With PBEsol, we obtain for InCu7O4 [C2/m] a Debye temperature Θ_D from the average sound velocity of 151.1 K. With r2SCAN, we obtain for hcp Cu [P63/mmc] a Debye temperature Θ_D from the average sound velocity of 367.8 K. As measured, Cu (fcc, Fm-3m) has a Debye temperature of 315 K (298 K). Calculations on AsGaIn2Sb2 [Imm2] with PET-OMat-S (machine-learned potential) yield a Debye temperature Θ_D from the average sound velocity of 214.7 K. With r²SCAN+rVV10, we obtain for ordered ZnSe0.5Te0.5 [P3m1] a Debye temperature Θ_D from the average sound velocity of 247.2 K. Calculations on indium gallium aluminum arsenide (InGa3Al3As7) [Cm] with PET-OMAD-S (machine-learned potential) yield a Debye temperature Θ_D from the average sound velocity of 311.7 K. With r2SCAN, we obtain for Ca3VSe4 [Pm-3m] a Debye temperature Θ_D from the average sound velocity of 347.0 K. With PBEsol, we obtain for intermetallic YHg [Pm-3m] (lattice parameters set to YZn values) a Debye temperature Θ_D from the average sound velocity of 207.4 K. With PBE, we obtain for inverse spinel Mg2O4Sn [Imma] a Debye temperature Θ_D from the average sound velocity of 556.3 K. With GFN1-xTB (tight binding), we obtain for indium gallium nitride (In5GaN6) [Pmm2] a Debye temperature Θ_D from the average sound velocity of 307.3 K. Calculations on bct Sn [I4/mmm] with PBE+D3 yield a Debye temperature Θ_D from the average sound velocity of 111.0 K. When Sn (tetragonal, I41/amd) is measured, the Debye temperature is 195 K (approximate). Calculations on intermetallic TaCo2Al [P4/mmm] with PBE yield a Debye temperature Θ_D from the average sound velocity of 416.1 K. Calculations on hafnium tantalum silicide (HfTaSi2) [P4/mmm] with PBEsol yield a Debye temperature Θ_D from the average sound velocity of 315.9 K.